{"formula": "Ca replacing Ga near the interface of Si₃N₄ on the polar GaN surfaces", "case": "3.0 Å into the GaN from interface 1, the Ga face, (0001), of GaN against Si3N4", "xc": "TASK", "remark": "one site in one model; shallow levels aren't counted", "lowest-energy charge state with the Fermi level at the GaN valence band edge [e]": 0.00, "stable charge state for the Fermi level at the GaN conduction band minimum [e]": -1}
{"formula": "an N vacancy with added H near the interface of SiO2 on the polar faces of GaN", "case": "3.9 Å into the GaN from interface 1, the Ga face, (0001), of GaN against SiO2", "xc": "HSE06", "remark": "one site in one model; shallow levels aren't counted; the passivant doesn't stay bonded at the defect", "lowest-energy charge state with the Fermi level at the GaN valence band edge [e]": 2, "stable charge state for the Fermi level at the GaN conduction band minimum [e]": 0.00}
{"formula": "interstitial O in the near-interface region of the HfO₂/GaN(0001) system", "case": "0.5 Å into the GaN from interface 1, the Ga face, (0001), of GaN against HfO2, bonded to 4 Ga at charge +1, bonded to 1 Ga + 1 Hf + 1 N at charge 0", "xc": "r2SCAN", "remark": "one site in one model; shallow levels aren't counted; includes a wider rearrangement of the stack; the defect moves or rebonds away from this site; its depth differs with its charge", "lowest-energy charge state with the Fermi level at the GaN valence band edge [e]": 1, "stable charge state for the Fermi level at the GaN conduction band minimum [e]": 0.00}
{"formula": "near-interface V_N–F defect in the Al₂O₃/GaN(0001) stack", "case": "0.9 Å into the GaN from interface 2, the N face, (000-1), of GaN against Al2O3", "xc": "HISS", "remark": "one site in one model; shallow levels aren't counted", "lowest-energy charge state with the Fermi level at the GaN valence band edge [e]": 2, "stable charge state for the Fermi level at the GaN conduction band minimum [e]": 0.00}
{"formula": "an N vacancy with added F near the interface of pseudomorphic Al0.25Ga0.75N on GaN(0001)", "case": "1.0 Å into the Al0.25Ga0.75N from interface 1, the Ga face, (0001), of GaN against Al0.25Ga0.75N", "xc": "TASK", "remark": "one site in one model; shallow levels aren't counted", "lowest-energy charge state with the Fermi level at the GaN valence band edge [e]": 2, "stable charge state for the Fermi level at the GaN conduction band minimum [e]": 0.00}